Calculated properties

According to PBE+D3(BJ), a 2D slab of ordered Sb2Se1.5Te1.5 (Pm, no. 6) (N = 2 layers) (remark: doubtful) has an E_vac − E_CBM of 4.20 eV. According to rev-vdW-DF2, a (11-20) film of GeTe (about 8 Å thick, with Cd for the outermost Ge) has an E_vac − E_CBM of 4.63 eV. At the hybrid DFT (HSE06) level, Te_{Se}^{0} in a sheet of WSeTe (36-site supercell) (remark: doubtful) shows an E_vac − E_CBM of 3.72 eV. At the DFT (PBE) level, the (110) surface of BNbO4 (I41/amd) (8.7 Å film) shows an E_vac − E_CBM of 5.00 eV.